DFT results

amorphous Al2O3 with 7.2 OH per nm², MoOF4 adsorbed, 1.11 nm² cell by HSE06-D3(BJ)//r²SCAN+rVV10 (remark: not checked against measurements; one patch of a glass that a learned potential made; the reference surface relaxed to a lower form; the slab has a lower form) → molecular adsorption energy (negative if bound) -2.10 eV
electron-impact dissociative attachment of GaF2Br gas forming GaFBr and F⁻ by CCSD(T)//ωB97X-D3(BJ) (remark: not checked against measurements) → 0 K thermochemical limit for the reaction 1.90 eV
amorphous indium gallium zinc oxide with an atomic ratio of In:Ga:Zn = 5:1:3, O atom (bonded to 4 In; 3.97 Å from the defect) at an O vacancy (charge +2; the missing O was bonded to 4 In; nearest metals In at 2.1 Å, In at 2.4 Å, In at 2.5 Å, In at 2.6 Å and Zn at 3.7 Å) by LAK on r²SCAN geometries (remark: such values missed their lab check; a learned potential made the glass; the sign means little, as η is near 1) → NQCC C_Q for ¹⁷O 1.26 MHz
GaP, H_i migration, path: the lowest for long-range travel, charge +1 by DFT (r2SCAN) (remark: not checked against measurements) → lowest eigenvalue of the saddle-point elastic dipole tensor relative to the orientation-averaged ground state (positive for lattice expansion) -7.0 eV, middle eigenvalue of ΔP = P_saddle − ⟨P_ground state⟩, with ⟨ ⟩ the average over orientations (positive for lattice expansion) -1.7 eV, highest principal value of the activation elastic dipole tensor (saddle point minus orientation-averaged ground state, positive for expansion) -1.6 eV